DFT results

formula; symmetry; system; functional; remark; pair interaction energy (negative = attractive) [eV]
ScIn₅CN₅; P1; two dopants in close proximity; DFT (r2SCAN); -; -0.311
La₄Ni₃CO₇; C2; pair in the middle configuration; DFT-PBEsol; doubtful: the reference from which the result counts may be unsound; -0.501